Relaxed structures from a DFT study of a free-standing 1.06 nm thick (01-12) film of Pt2Al3 (P-3m1); 15 atomic layers

They can include metastable forms, forms that only their symmetry keeps from distorting, and reference structures, such as a clean host or a free molecule. Many lattices were held, and may come from another functional.

A film (15 Al and 10 Pt atoms), relaxed in PBEsol:
25
Lattice="4.2083 0 0 0 8.9475 0 0 0 23.6" pbc="T T F"
Al 2.104 0.151 7.322
Al 2.104 2.964 7.54
Pt 0 1.551 7.666
Pt 0 7.665 7.711
Al 2.104 6.326 7.867
Al 0 3.044 9.63
Pt 2.104 4.543 9.622
Al 0 6.067 9.609
Al 0 0.05 9.834
Pt 2.104 1.513 9.752
Al 2.104 0.065 11.769
Al 2.104 2.944 11.831
Pt 0 4.503 11.765
Al 2.104 5.979 11.8
Pt 0 7.454 11.835
Pt 2.104 1.497 13.848
Al 0 2.959 13.766
Al 0 5.89 13.991
Pt 2.104 7.414 13.978
Al 0 8.913 13.97
Al 2.104 5.631 15.733
Pt 0 1.459 15.934
Pt 0 4.293 15.889
Al 2.104 0.046 16.06
Al 2.104 2.859 16.278

A film (15 Al and 10 Pt atoms), relaxed in r2SCAN:
25
Lattice="4.2083 0 0 0 8.9475 0 0 0 23.6" pbc="T T F"
Al 2.104 0.152 7.294
Al 2.104 2.946 7.544
Pt 0 1.56 7.641
Pt 0 7.673 7.709
Al 2.104 6.356 7.874
Al 0 3.043 9.612
Pt 2.104 4.555 9.597
Al 0 6.074 9.607
Al 0 0.053 9.832
Pt 2.104 1.502 9.759
Al 2.104 0.067 11.779
Al 2.104 2.943 11.821
Pt 0 4.495 11.764
Al 2.104 5.979 11.8
Pt 0 7.462 11.836
Pt 2.104 1.507 13.841
Al 0 2.957 13.768
Al 0 5.883 13.993
Pt 2.104 7.403 14.003
Al 0 8.914 13.988
Al 2.104 5.601 15.726
Pt 0 4.284 15.891
Pt 0 1.449 15.959
Al 2.104 0.064 16.056
Al 2.104 2.857 16.306
